ordered Hf0.75Zr2.25O [R32, rhombohedral]; DFT (r2SCAN); energy of formation -1.50 eV per atom
Sm3Mg4Ge4 [Immm], no spin; DFT (r2SCAN); energy of formation -0.64 eV per atom
LaRh3Ge2 [P63/mmc]; DFT (r2SCAN); energy of formation -0.79 eV per atom
Tl3AuO6 [P-1, triclinic]; r²SCANh; energy of formation -0.58 eV per atom